Calculated properties

| formula | symmetry | theory | result |
|---|---|---|---|
| In₅PtZr | P4/mmm | DFT-r2SCAN | Fermi-level density of states g(EF) in the presence of SOC 0.39 per eV per atom |
| Au₆La₂Si₃ | P6̄2m | DFT-r2SCAN | Fermi-level density of states g(EF) in the presence of SOC 0.41 per eV per atom |
| AsNRuTh | P4/nmm | DFT-r2SCAN | Fermi-level density of states g(EF) in the presence of SOC 0.24 per eV per atom |
| Ga₂PtRhSr | I4̄m2 | DFT-r2SCAN | Fermi-level density of states g(EF) in the presence of SOC 0.38 per eV per atom |
| Ag₈AuPt₂ | C2/m | DFT-r2SCAN | Fermi-level density of states g(EF) in the presence of SOC 0.31 per eV per atom |
| Au₅Si | P1 | DFT-r2SCAN | Fermi-level density of states g(EF) in the presence of SOC 0.24 per eV per atom |
| Sr2Au4Zn3In | P-4m2 | DFT-r2SCAN | Fermi-level density of states g(EF) in the presence of SOC 0.42 per eV per atom |
| C₂PtZr₄ | Cmcm | DFT-r2SCAN | Fermi-level density of states g(EF) in the presence of SOC 0.42 per eV per atom; cohesive energy per atom with spin-orbit coupling (SOC) 7.05 eV per atom |
| SrPtAuBi2 | P21/m | r2SCAN+rVV10 | Fermi-level density of states g(EF) in the presence of SOC 0.31 per eV per atom |
| AuGaLaMg₂ | I4mm | DFT-r2SCAN | Fermi-level density of states g(EF) in the presence of SOC 0.60 per eV per atom |
| Au₉SrZn₃ | C2/m | DFT-r2SCAN | Fermi-level density of states g(EF) in the presence of SOC 0.30 per eV per atom |
| Ge₇Hf₄In | I4̄m2 | DFT-r2SCAN | Fermi-level density of states g(EF) in the presence of SOC 0.23 per eV per atom |